[TASK] V_O–N complex (2 N in place of 2 O next to the vacancy) near the a-SiO2/a-InGaZnO4 interface in model 2, d_int = 0.4 Å (in a-SiO2, from interface #1) (remark: one site in one model; shallow levels aren't counted; a nearby site is lower; a lower state of another sort isn't counted; includes a wider rearrangement of the stack): thermodynamically stable charge state with EF at the valence band maximum of amorphous InGaZnO4 = 1 e, thermodynamically stable charge state for EF at the a-InGaZnO4 CBM = 0.00 e
[HISS] O vacancy with 2 of its neighboring O swapped for 2 N, near the a-Al2O3/a-InGaZnO4 interface, d_int = 0.6 Å (in a-Al2O3, from interface #1) (remark: one site in one model; shallow levels aren't counted; a nearby site is lower; a lower state of another sort isn't counted; the defect moves or rebonds away from this site; includes a wider rearrangement of the stack): thermodynamically stable charge state with EF at the valence band maximum of amorphous InGaZnO4 = 4 e, thermodynamically stable charge state for EF at the a-InGaZnO4 CBM = 0.00 e